First-principles data

Crystal  Space group  Method  Volume [Å³ per atom]
LaCu<sub>2</sub>Si  R-3m  r²SCAN  18.5
Ba<sub>2</sub>Zn<sub>3</sub>Al<sub>4</sub>Sn  P-4m2  r²SCAN  23.3
Ba6As3O2  I4/mmm  r2SCAN+rVV10  32.0
BaSrRhP  Amm2  r2SCAN+rVV10  26.5
HfZr<sub>2</sub>C<sub>3</sub>  C2/m  r²SCAN  12.9
NbCo5  F-43m  r²SCAN  12.0
FePd<sub>3</sub>  Imm2  r²SCAN  14.5
Ba<sub>2</sub>Zn<sub>3</sub>In<sub>5</sub>  P-4m2  r²SCAN  26.7